DFT results

According to DFT-PBEsol, ScGe (P63/mmc) has a total magnetic moment per atom of 0.00 μ_B/atom.
According to r²SCAN+rVV10, GdAs23Te12Se24 (No. 8) (remark: the magnetic order is undecided) has a total magnetic moment per atom of 0.12 μ_B/atom.
At the DFT-r2SCAN level, SrNb7Mo2NS17 (No. 8) shows a total magnetic moment per atom of 0.00 μ_B/atom.
According to DFT-r2SCAN, Cu2Th3S7 (No. 1) has a total magnetic moment per atom of 0.00 μ_B/atom.